polar Pca2₁ ZrO2 containing Lu on 6.25% of cation sites together with compensating O-site vacancies on 1.56% of O sites, (001) thin film, -2% epitaxial strain, one Zr30Lu2O63 SQS supercell, lowest unconstrained path found for ferroelectric switching of 32 f.u.; r²SCAN+rVV10; cell volume per cation at the saddle point: 33.19 Å^3; calculated band gap (at the transition state): 4.18 eV
gaseous CrO2(OiPr)2, name: diisopropoxodioxochromium; binary-encounter-Bethe (BEB) theory on Hartree-Fock orbitals with an ωB97M-V threshold (remark: not checked against measurements; its ionization threshold is unsure); electron-impact TICS at 100 eV: 22.4 Å²; electron-impact TICS at 200 eV: 18.9 Å²; electron-impact TICS at 500 eV: 11.6 Å²; electron-impact TICS at 1000 eV: 7.20 Å²
zinc selenide, Nb substituting for Zn, chemical potentials referenced to the elemental phases; DFT-HSE06 (remark: a hybrid suits this metal reservoir poorly; not checked against measurements); formation energy with the Fermi level at midgap: 1.49 eV; equilibrium charge state for a mid-gap Fermi level: 1 e; formation energy at the VBM for charge state +3: -0.15 eV; formation energy at the VBM for charge state +2: -0.12 eV; formation energy at the VBM for charge state +1: 0.28 eV; formation energy at the VBM for charge state 0: 2.48 eV
8-formula-unit perovskite CaTiO3 cell containing 1 Bi and 1 Na in place of Ca atoms, most stable configuration found, stress-free, Pm symmetry, pseudocubic setting (a ≤ b ≤ c); DFT (LDA) (remark: not checked against measurements; the perovskite cell's tilts and polarity may come from its cation order); mean octahedron–anion–octahedron bond angle: 153.4 deg; largest absolute difference between a cell angle and 90°: 1.2 deg
α-Al2O3(0001) slab with a fluorinated surface holding 10.2 F per nm², ligand transfer F* + BBr3 → Br* + BFBr2, which hands Br to a top Al atom (originally bonded to 2 O and 2 F), 1.37 nm² surface cell; RPBE//r²SCAN+rVV10 (remark: not checked against measurements; the starting site has a lower form); adsorption energy of the reactant in the initial state, negative when bound: 0.60 eV; ΔE (separated reactants → separated products): -0.35 eV; ΔE from separated reactants to adsorbed products, prior to desorption: 0.10 eV; product desorption energy: -0.45 eV
4H-silicon carbide (P63mc, no. 186), complex formed by a C vacancy and Ga substituting for Si, 4H polytype, charge 0, spin 1/2, on the hexagonal site of Si and the quasi-cubic site of C, about Cs symmetry, nucleus: Si with 4 C at 1.88 to 1.89 Å, 3.03 Å from the atom with the most spin, mean of 2 alike; r²SCAN on HSE06 geometries (remark: the isotropic part lacks core polarization); ²⁹Si isotropic hyperfine coupling constant: -24.7 MHz; ²⁹Si anisotropic HFCC A_aniso (A∥ = A_iso + 2A_aniso): -2.92 MHz
Ag interstitial in hydrogenated amorphous silicon carbonitride (a-SiCN:H, 39 at.% H), q = +2 e, Fermi level in mid-gap, arithmetic mean over the global-minimum sites of the cells; DD-PBE0 on r²SCAN geometries (remark: not checked against measurements; the glass is a bond-switching model; charge or spin leaves the guest in some cells; this method may prefer other sites); insertion energy relative to an isolated Ag atom: 2.07 eV
reaction BCl2(NiPr2)(g) → BCl2(g) + NiPr2(g); PBE0-D3(BJ)//ωB97X-D3(BJ) (remark: not checked against measurements); BDE at 0 K: 5.04 eV
the reaction N2H4* + F* → NH2NH* + HF* on Mo(321) precovered with 10.8 F per nm², 1.11 nm² cell; optB88-vdW//rev-vdW-DF2 (remark: the same calculation in rev-vdW-DF2 missed its lab check on clean surfaces' barriers; the layer rearranges into a higher form than its reference, and a lower one may exist); ΔE‡ from the separately adsorbed reactants: 0.99 eV
cubic AlOs (Pm-3m, no. 221), isolated 2.33 nm thick (110) slab, 11-layer slab; DFT-r2SCAN (remark: not checked against measurements); per-atom excess energy E_exc vs. bulk (0 K): 0.191 eV/atom; effective surface energy γ_eff at 0 K (excess energy per nominal area): 2.64 J/m2
zircon-type hafnium silicate, complex formed by P substituting for Si and La substituting for Hf, charge -1, spin 1/2, about C1 symmetry, nucleus: La with 8 O at 2.31 to 2.49 Å, part of the defect, 3.84 Å from the atom with the most spin; PBEsol on HSE06 geometries (remark: this charge is never the stable one); N↑ − N↓ in the atom's Voronoi cell: 0.002 electrons
InGaZnO4 (P2/m), Re on Ga's site, Ga and Zn ordered in rows, charge +1, spin 3/2, about C1 symmetry, nucleus: O with 1 Ga at 1.87 Å, 1 Re at 1.99 Å and 1 Zn at 2.08 Å, 1.99 Å from the atom with the most spin; DD-PBE0 on HSE06 geometries; ¹⁷O hyperfine coupling (Axx + Ayy + Azz)/3: -22.2 MHz; ¹⁷O dipolar hyperfine coupling T (A∥ = a_iso + 2T): 4.08 MHz; ¹⁷O quadrupolar coupling constant CQ: 5.19 MHz; N↑ − N↓ in the atom's Voronoi cell: 0.146 electrons
fluorinated wz-ZnO(10-10), 11.9 F nm⁻², ligand transfer F* + Ga(NMe2)3 → NMe2* + GaF(NMe2)2, which hands NMe2 to a top Zn atom (originally bonded to 4 F and 1 O), 1.34 nm² surface cell; HSE06-D3(BJ)//r²SCAN+rVV10 (remark: not checked against measurements; the surface is metastable, as it has a lower form); adsorption energy of the reactant in the initial state, negative when bound: -2.15 eV; ΔE (separated reactants → separated products): -0.70 eV
monoclinic HfO2(-111) with hydroxyl coverages of 2.3 OH/nm² (terminal) and 2.3 OH/nm² (bridging), reaction O-H* + WCl5 → O-WCl4* + HCl (first ligand exchange), 1.31 nm² surface cell; RPBE//r²SCAN+rVV10 (remark: not checked against measurements); energy of the separated products relative to the separated reactants: -0.71 eV; energy of the adsorbed products relative to the separated reactants, before desorption: -0.74 eV; desorption energy of the gaseous product: 0.03 eV
Co(tmeda)Cl2 adsorbed on Co/Si-terminated CoSi(100) precovered with 2.6 N(CH3)2 per nm², 1.56 nm² cell, tmeda: tetramethylethylenediamine; optB88-vdW//rev-vdW-DF2 (remark: the same calculation in rev-vdW-DF2 missed its lab check on clean surfaces; an adsorbed state may be short-lived); energy of adsorption (negative = exothermic): -2.29 eV; weakening of adsorption relative to the clean surface (positive if weaker): 1.37 eV
hexagonal boron nitride, complex formed by O substituting for N and O substituting for N, at the measured lattice, charge -1, spin 1/2, about C1 symmetry, nucleus: B with 1 O at 1.41 Å, 1 N at 1.58 Å and 1 B at 1.63 Å, with the most spin; DFT-HSE06 (remark: in a test radical the isotropic part was over 25% off the all-electron value); isotropic component of the boron-11 hyperfine interaction: 18.7 MHz; axial part b of the boron-11 hyperfine tensor (where A∥ = a + 2b): 21.1 MHz
vacuum-separated ZrO2 (001) slab containing 6 cation planes and constructed from the non-centrosymmetric orthorhombic structure (space group Pca2_1), polar axis along c, 1×2 supercell (53 Å²) with 2 OH⁻ adsorbed on the positive surface and 2 H⁺ on the negative surface, 2 Y substituting for Zr and 1 oxygen vacancy, dopants in the outermost cation layer of the negative polar surface; r²SCAN+rVV10 (remark: not checked against measurements; includes a lasting rearrangement of the host); mean effective coordination number (ECoN) of Y: 5.4; average length of the bonds formed by yttrium: 2.248 Å; ⟨q_Bader⟩ of Y: 2.23 e; min. Y–Y pair distance: 3.47 Å; min. V_O–Y spacing: 2.24 Å; mean change in the vectors of bonds distant from the dopant sites: 0.01 Å
wurtzite BeO (P63mc), Cr migration by the interstitial mechanism, path: the lowest for long-range travel within one plane, charge +3; DFT-PBEsol (remark: not checked against measurements); migration energy barrier: 1.86 eV
α-cristobalite SiO2(101) with 4.9 NH2 per nm², etch step (*O)3SiF + HCl(g) → (*O)2SiClF + *OH (HCl breaking the Si-O back bond), 1.63 nm² cell; r²SCAN+rVV10 (remark: not checked against measurements; the surface is metastable, as it has a lower form); reaction energy from separated reactants to product: 0.63 eV; energy change on forming the product from the separated reactants at the most favourable site identified: 0.07 eV
Ga-Zn-O in the amorphous phase (Ga:Zn at. ratio 1:2), O atom (bonded to 1 Ga and 2 Zn at 1.88 to 1.91 Å), undefected host, quenched structure no. 5; DFT-r2SCAN (remark: such values missed their lab check; a learned potential made the glass); ¹⁷O C_Q: 4.94 MHz; electric field gradient asymmetry parameter: 0.29
isolated Ag_ad on Rh(111) (biaxial tension, ε = 1.5%); DFT-PBEsol (remark: not checked against measurements); lowest hopping diffusion barrier: 0.097 eV
hexagonal tantalum disilicide (P6222, no. 180), complex formed by a Ta vacancy and an interstitial H atom; DFT-r2SCAN (remark: not checked against measurements); formation energy relative to the most stable H site in the extreme Ta-rich limit, where a native defect has zero formation energy: 3.73 eV; formation energy relative to the most stable H site in the extreme Si-rich limit, where a native defect has zero formation energy: 0.00 eV; formation energy relative to the most stable H site, at the midpoint of the chemical potential range: 1.52 eV
cubic niobium carbide (Fm-3m, no. 225), Ti substituting for Nb; DFT-r2SCAN; q_Bader(Ti): 1.77 e; local magnetic moment on Ti: 0 μB; defect relaxation volume: -2.1 Å^3; minimum Ti-C distance: 2.20 Å
the reaction Cu(acac)2(g) + 3/2 [AlCl3]2(g) + 5/2 H2(g) → CuAl(s) + 2 Al(acac)Cl2(g) + 5 HCl(g), acac: acetylacetonate; rev-vdW-DF2 (remark: this method missed its lab check, putting depositions too far uphill); reaction energy (electronic): 0.79 eV; ΔrG at 200 °C, pi = 1 bar for every gas: -0.59 eV; ΔrG at 300 °C, pi = 1 bar for every gas: -0.88 eV; ΔrG at 400 °C, pi = 1 bar for every gas: -1.16 eV